With HISS, we obtain for F_O in amorphous In-Zn oxide (In:Zn = 1:3) (at an O site originally bonded to Zn at 1.95 Å, Zn at 2.00 Å, Zn at 2.03 Å, In at 2.05 Å, Fermi level at the conduction band minimum, against ½F2 and ½O2) (remark: a learned potential made the glass; not checked against measurements; one site in one model) a formation energy (charge +1) of -0.38 eV.

With optB88-vdW//rev-vdW-DF2, we obtain for Al(C2H5)F adsorbed on Al-terminated Al3Ta(110) (remark: the same calculation in rev-vdW-DF2 missed its lab check) a formation energy (against Al(s), CH4(g), HF(g) and H2(g)) of -1.20 eV.

With HSE06 (relaxed in HSE06), we obtain for N2 as a molecular interstitial in an amorphous oxide with cation composition In:Ga = 1:1 (at a site beside a void where it rests at charge 0 as an N2 molecule, with N bonded to no metal, and N bonded to no metal, Fermi level at the conduction band minimum, against N2 gas) (remark: a learned potential made the glass; not checked against measurements; without dispersion; one site in one model) a formation energy (charge 0) of 1.19 eV.

Calculations on Ru(CH3NC(CH3)NCH2)/Ru(10-15) with optB88-vdW//rev-vdW-DF2 (remark: the same calculation in rev-vdW-DF2 missed its lab check) yield a formation energy (against Ru(s), CH4(g), NH3(g) and H2(g)) of 2.74 eV.